Computed values

La2AcBC2N (space group Cmcm), (100) surface by r²SCAN -> surface energy per unit area 0.77 J m⁻²
triclinic magnesium tungstate (space group P-1), (001) facet by r²SCAN -> surface energy per unit area 0.56 J m⁻²
orthorhombic La6Cu5Sb8 (space group P222_1), (110) facet by r²SCAN -> surface energy per unit area 0.94 J m⁻²
C15 HfW2, (111) facet by r²SCAN -> surface energy per unit area 3.46 J m⁻²